Computed values

PBEsol predicts that rhombohedral WNb2TaC4 (R3m, #160) (remark: without LO-TO splitting) has a highest-frequency Γ mode without LO–TO splitting of 679 cm^-1.
r2SCAN predicts that Hf4S (Pm-3m) has a bulk modulus B of 136 GPa.
r²SCAN+rVV10 predicts that Sn2Te3 (R-3m) (-1.5% biaxial strain in the (0001) plane) (remark: doubtful: it relaxed to a cell whose proportions differ from the given one's by over 8%) has a DOS near EF (about ±0.2 eV) of 0.192 states/eV per atom, an E_strain of 4.109 meV per atom and a mean in-plane stress (negative in compression) of -1.383 GPa.
PBEsol predicts that tetragonal Ta2LaGe2 (I4/mmm, #139) has a volume per atom of 20.1 Å³ per atom.
rVV10 gives monoclinic C2H6Cd (P21/c, #14) a theoretical lowest direct band-gap energy E_dir of 3.642 eV.
PET-OMAD-S (machine-learned potential) gives CaIn2PbCl6 (R3) an elastic constant C44 of 8.70 GPa, a polycrystalline Poisson's ratio ν (Hill average) of 0.375, a vL (polycrystal) of 2.750 km s⁻¹, a transverse elastic wave velocity in the polycrystal of 1.228 km s⁻¹ and a Debye temperature ΘD from the average sound velocity of 131.3 K.
r2SCAN predicts that AgBi3S5 (C2/m) (-1.5% biaxial strain in the (100) plane) has a hole effective mass mh* harmonically averaged over directions of 0.661 m0, an E_strain of 2.460 meV per atom and a mean in-plane stress (negative in compression) of -1.035 GPa.
PBEsol predicts that monoclinic Cu5PtCo (Cm, #8) has a d_min(Pt–first shell) of 2.548 Å and a longest center-to-vertex distance in the Pt coordination polyhedron of 2.611 Å.
vdW-DF2 predicts that MgHgTe2 (Pmn21) has a hole effective mass mh* harmonically averaged over directions of 0.408 m0.
r2SCAN predicts that Zr3Pd2NiAl3 (P-62m) (+1% uniaxial strain along [11-20]) has a theoretical Eg of 0.00 eV.
r2SCAN gives cubic Ta7Ge (Pm-3, #200) an E_form of -0.12 eV/atom.
r2SCAN gives Co2CuSi2 (R3m) a DOS near EF (about ±0.2 eV) of 0.465 states/eV per atom.
r²SCAN+D3(BJ) predicts that monoclinic Ti2SnSe6 (C2/m, #12) has a mean distance d_avg of the 6 nearest atoms from the Sn site of 2.683 Å.
HSE12 gives Co3PtN (P-4m2) (remark: not the ground state) a maximum spin magnetic moment on a single atom of 2.150 Bohr magnetons.
r²SCAN+rVV10 gives monoclinic Pb4Mg2I11Br (Pm, #6) (remark: without LO-TO splitting) a highest-frequency Γ mode without LO–TO splitting of 248 cm^-1.
MACE-MPA-0 (machine-learned potential) predicts that WCo5Pd2 (Fmmm) has a G_VRH of 92.17 GPa, a modulus of elasticity (Hill average) of 238.5 GPa, a polycrystalline Poisson's ratio ν (Hill average) of 0.294, a vL (polycrystal) of 5.263 km s⁻¹, a transverse elastic wave velocity in the polycrystal of 2.844 km s⁻¹ and a Debye temperature ΘD from the average sound velocity of 406.2 K.